DFT results

Formula & System & Theory & Remark & Quadrupole coupling C_Q of ⁶⁷Zn [MHz] & Field-gradient asymmetry η \\
\hline
a-InGaZnO$_4$ (cooling rate 270 K/ps) & Zn atom (with a share of the trapped electrons; neighbours O at 1.89, 1.94 and 2.07 Å; nearest metal In at 2.50 Å; 3.5 Å from the defect) at interstitial H (charge -1; as a hydroxyl; nearest metals Ga at 2.5 Å, Zn at 2.6 Å, Ga at 2.6 Å, In at 2.8 Å and Ga at 3.0 Å) & HSE06 on r2SCAN geometries & such values missed their lab check; a learned potential made the glass; metals trap two of the electrons, and in HSE06 such forms are almost never as stable as charge +1; includes a lasting rearrangement of the glass & 22.9 & 0.17 \\